crystal & system & method & remark & log10 of the net turnover frequency in s⁻¹ at 150 °C, neglecting competing reactions & log10 of the net turnover frequency in s⁻¹ at 250 °C, neglecting competing reactions & log10 of the net turnover frequency in s⁻¹ at 350 °C, neglecting competing reactions \\
\hline
clean TiN(100) surface & reaction Ru(EtCp)2 → C14H17Ru* + H* (by C-H scission, on the surface's metal atoms; Ru(EtCp)2 = bis(ethylcyclopentadienyl)ruthenium) at a full inhibitor layer of 1-octanethiol (bound by OctSH → C8H17S* + ½ H2; 5.6 per nm²), less one molecule per cell,, 1.78 nm² surface unit cell, gas-phase pressure of 10 Pa & transition-state theory on rev-vdW-DF2//r2SCAN+rVV10 & not checked against measurements; from a constrained structure, not a true saddle; the final products' energy is unknown; the reference layer relaxed to a lower form; with estimated vibrations & -32.8 & -26.7 & -22.5 \\